First-principles data

formula, symmetry, case, method, result
BeAl₂SiN₄, No. 82, -, HSE06 hybrid DFT, calculated E_gap 4.68 eV
MgHf₄Nb₆Sn₄C₈, No. 10, -, r2SCAN meta-GGA, B0 141 GPa
MgWSiO₆, No. 149, -, r2SCAN meta-GGA, shear modulus of elasticity 177 GPa; modulus of elasticity 433 GPa
Sc6Cu6Be14Zn3, R-3m, (01-12) surface, r2SCAN meta-GGA, surface energy σ 1.87 J/m2